Q: What does ωB97M-V/SMD//B3LYP-D4 give for the first transition state in the aqueous cleavage of the Mo-N bond of MoO2(OH)-NHMoO2OH (a cluster model of the oxidised surface of a nitride of Mo) by H2O2 (keeping its O-O bond) (3 further explicit waters, etchant at 1 mol/L, a path on which the metal first binds the new group; at this point: Mo-O forms)?
A: The Mo-N Wiberg bond order (bond to the leaving group) is 0.53, the intrinsic atomic orbital charge on the central Mo is 1.83 e, the intrinsic atomic orbital charge on the leaving N is -0.95 e and the Mo-O Wiberg bond order (forming bond) is 0.04.